DD-RSH-CAM predicts that a tantalum substitutional on germanium (Ta(Ge)) in alpha-GeTe in R3m has a r_min(Ta–Te), charge state q = +3 of 2.61 angstrom, a distance of the Ta atom from the lattice site, charge +3 of 2.76 angstrom, a r_min(Ta–Te), charge state q = +1 of 2.67 angstrom, a distance of the Ta atom from the lattice site, charge +1 of 2.86 angstrom, a r_min(Ta–Ge), charge state q = 0 of 2.65 angstrom and a distance of the Ta atom from the lattice site, charge 0 of 2.85 angstrom.